First-principles data

SrBa (No. 65) | MACE-MPA-0 (machine-learned potential) | formation energy per atom: 0.01 eV/atom
AlGa$_2$MgCa (No. 119) | r2SCAN+D3(BJ) (remark: doubtful: it includes the strain energy of another functional's geometry) | formation energy per atom: -0.43 eV/atom
TeSO$_6$ (No. 148) | DFT (PBEsol) | single-crystal elastic constant C13: 97.16 GPa | single-crystal elastic constant C33: 356.2 GPa | single-crystal elastic constant C44: 211.3 GPa | Poisson's ratio from the Hill-averaged bulk and shear moduli: 0.120 | speed of sound (longitudinal, polycrystalline): 7.632 km/s | polycrystalline transverse sound velocity: 5.017 km/s
Al$_2$LaSi$_2$ (No. 164) | DFT (PBEsol) | bulk modulus K: 79 GPa
ReTi$_2$Hf (No. 71) | RPA@r2SCAN | formation energy per atom: -0.23 eV/atom
Pb$_2$SnCGe$_2$ (No. 119) | HSE06 hybrid DFT (remark: without LO-TO splitting) | highest phonon wavenumber at q = 0 (without LO–TO splitting): 434 1/cm
ZnTi (No. 65) | optB88-vdW | formation energy per atom: -0.20 eV/atom
RbKZn2P2 (P-3m1) | DFT (PBEsol) | cell volume per atom: 24.6 Å³/atom
Ni$_3$Co (No. 166), (0001) in-plane biaxial strain of +0.8% | DFT (PBEsol) | magnetization M: 0.90 μ_B/atom; vs observed: unstrained Co0.25Ni0.75 (alloy, fcc, Fm-3m): saturation moment per atom = 0.876 μB (298 K)
Hf2Mn3Fe (R-3m) | HSEsol (remark: doubtful) | cell volume per atom: 16.7 Å³/atom
hexagonal Pd$_2$Ge, +3% equibiaxial strain in (0001), other strain components zero | SevenNet-l3i5 (machine-learned potential) (remark: without LO-TO splitting) | highest phonon wavenumber at q = 0 (without LO–TO splitting): 177 1/cm
WV (No. 227), (111) in-plane biaxial strain of +1.5% | HSE06 hybrid DFT | cell volume per atom: 14.5 Å³/atom